Computed values

Calculations on Ag1 Na1 Te1 (space group F-43m, #216) with PBEsol yield a bulk modulus of 37 GPa. With PBEsol, we obtain for AuAg3In2 (space group Amm2) a bulk modulus of 100 GPa. With SevenNet-0 (machine-learned potential), we obtain for Cd1 Li4 N2 (space group R-3m, #166) a bulk modulus of 62 GPa. Calculations on ordered MgLaLiSi1.5Ge0.5 (space group C2, #5) with PET-MAD-S 1.6 (machine-learned potential) yield a bulk modulus of 60 GPa. Calculations on Ba3 S4 Sn1 (space group Pmm2, #25) with AM05 yield a bulk modulus of 44 GPa. With rVV10, we obtain for Cl1 I2 Y1 (space group C2/m, #12) a bulk modulus of 11 GPa. Calculations on Ga1 Ge1 La2 Zn2 (space group P-6m2, #187) with PET-OMat-S (machine-learned potential) yield a bulk modulus of 62 GPa. With PBEsol, we obtain for Cr10 Cu1 Mn1 (space group C2/m, #12) a bulk modulus of 219 GPa.